Computed values

An ordered monolayer of the thiol C18H38S (R-SH → RS* + H*, R = octadecyl, H* on a surface anion) on bare tetragonal SrTiO3(001), TiO2-ended (4.95 molecules per nm², 3 per cell) was studied in r²SCAN+rVV10 on rev-vdW-DF2 geometries (remark: this kind of calculation missed its lab check; such changes were mostly too negative; protons moved, so the layer isn't quite the equation's product), where its change in work function on coating (the step in the vacuum level, with no band bending) equals -0.15 eV.